YbZnIn (P6_3/mmc, No. 194) by DFT (r2SCAN) => magnitude of the In quadrupole coupling constant 294 MHz, highest nuclear quadrupole resonance frequency of indium 48.9 MHz
Cs2SbI5 (I4mm, No. 107) by r2SCAN+rVV10 => ⟨q_Bader⟩(Cs) 0.84 e, ⟨q_Bader⟩(Sb) 1.01 e, ⟨q_Bader⟩(I) -0.54 e
Sc2CSe (R-3m, No. 166) by DFT (r2SCAN) => first-neighbor distance r(Sc–C) 2.36 Å, first-neighbor distance r(Sc–Se) 2.75 Å
NaCl-type YBi by r2SCAN+rVV10 => first-neighbor distance r(Y–Bi) 3.15 Å
TlAgTeO3 (Iba2, No. 45) by r2SCAN+rVV10 => bandgap pressure coefficient α_P -49.5 meV/GPa, theoretical change in band gap per unit volumetric strain 1.58 eV, theoretical dE_g^dir/d ln V 1.51 eV, bulk modulus 32.0 GPa
K8Co3O8 (C2/m, No. 12) by r2SCAN+U => first-neighbor distance r(Co–O) 1.71 Å, first-neighbor distance r(K–O) 2.64 Å
LuFe2O4 (P1, No. 1) by r2SCAN+U => distance to the convex hull 20 meV/atom, volumetric mass density 6.74 g cm⁻³
Co3Ni2Ir2 (C2/m, No. 12) by DFT (r2SCAN) => nickel electric field gradient (V_zz) -1.26 ×10²¹ V/m², η of the EFG at Ni 0.26, magnitude of the Ni quadrupole coupling constant 4.92 MHz, highest nuclear quadrupole resonance frequency of nickel 2.49 MHz
C8H8DyNO9 (P-1, No. 2) by r2SCAN+rVV10 => volume per atom 10.0 Å3/atom
Ti4Zn5Ga (C2/m, No. 12) by DFT (r2SCAN) (remark: metallic, and in good metals electrons carry most of the heat) => K/G 1.97, v_l 5.41 km s⁻¹, sound velocity v_T (shear mode) 2.97 km s⁻¹, Debye sound velocity v_D 3.31 km s⁻¹, Debye temperature 399 K, minimum lattice thermal conductivity κ_min 1.0 W/m·K
Co5O8 (C2, No. 5) by r2SCAN+U shifted to the HSE06 gap => refractive index n for 589 nm light polarised at 24° to the c axis 3.18, index of refraction at 20° to the a-axis for a wavelength of 589 nm 3.41, refractive index at 589 nm for light polarized along b 3.79
CuMgGe2O6 (C2/c, No. 15) by DFT (r2SCAN) => theoretical direct gap E_g^dir 1.27 eV